When orthorhombic intermetallic W$_{3}$Sn$_{2}$ [Pmmn] is calculated with r²SCAN, the net moment is 0.0 μB per atom.
We ran r²SCAN+U on Ti2NbO5 [C2] and found that its net moment is 0.0 μB per atom.
When Hf4NbC5 [R-3m] is calculated with r²SCAN, the net moment is 0.0 μB per atom.
When rhombohedral cesium lithium magnesium hydride (CsLiMgH$_{4}$) [R3m] is calculated with r²SCAN, the net moment is 0.0 μB per atom.
When monoclinic ordered FrSr₀.₇₅Ca₀.₂₅Bi [Pm] is calculated with r²SCAN+rVV10, the net moment is 0.0 μB per atom.
We ran r²SCAN+rVV10 on rhombohedral lead titanate [R-3] and found that its net moment is 0.0 μB per atom.
We ran r²SCAN on TcAu2Tl5 [P-1] and found that its net moment is 0.0 μB per atom.
When tetragonal intermetallic TiCr$_{2}$Ir$_{3}$ [P4/mmm] is calculated with r²SCAN (remark: the magnetic order is undecided), the net moment is 0.2 μB per atom.
We ran r²SCAN on monoclinic barium cobalt niobium nitride (BaCo$_{2}$NbN$_{3}$) [P2$_{1}$/m] and found that its net moment is 0.3 μB per atom.
When Cu2O [Pn-3m] is calculated with r²SCAN+rVV10, the net moment is 0.0 μB per atom.
When hexagonal Pd2Ge [P-62m] is calculated with r²SCAN, the net moment is 0.0 μB per atom.
We ran r²SCAN+U on NiAl2O5 [P-1] and found that its net moment is 0.0 μB per atom.